With r²SCAN, we obtain for a (100)-oriented Mg₂Cd₃STe₄ surface (Imm2) (film thickness 9.0 Å) an electron affinity of 3.51 eV.
With HISS, we obtain for a (112̄0)-oriented InBP₂ surface (R3m) (film thickness 9.1 Å) (remark: doubtful: this k-mesh is coarse for a metal) an electron affinity of 4.08 eV.
With HSE06, we obtain for a (010)-oriented Ba₄GeBr₄ surface (C2/m) (film thickness 9.5 Å) an electron affinity of 1.80 eV.
Calculations on a sheet of La2SnI2 (P-3m1) (2 layers) with HSEsol yield an electron affinity of 4.24 eV.
With PBEsol, we obtain for a (112̄0)-oriented CoOsF₆ surface (R3̄) (film thickness 10.4 Å) an electron affinity of 6.67 eV.
Calculations on the (11-20) surface of PbAl2ZrO6 (P-3m1) (3.4 Å film) with r²SCAN yield an electron affinity of 2.33 eV.
With optB86b-vdW, we obtain for a sheet of Y2CI2 (P-3m1) (2 layers) an electron affinity of 4.76 eV.
Calculations on a (112̄0)-oriented MnPbTeO₆ surface (P312) (film thickness 7.7 Å) with r²SCAN (remark: not the ground state) yield an electron affinity of 5.21 eV.
Calculations on a (010)-oriented GaAlSSe₂ surface (Cc) (film thickness 23.0 Å) with PBEsol yield an electron affinity of 3.96 eV.
With PBEsol, we obtain for a (100)-oriented lead dioxide surface (Pnma) (film thickness 4.1 Å) an electron affinity of 6.79 eV.
With SCAN+rVV10, we obtain for a (001)-oriented InGa₂AlS₆ surface (C2/c) (film thickness 12.4 Å) an electron affinity of 4.72 eV.
With HSE06, we obtain for a (112̄0)-oriented SrIrCoO₆ surface (P312) (film thickness 5.1 Å) an electron affinity of 5.40 eV.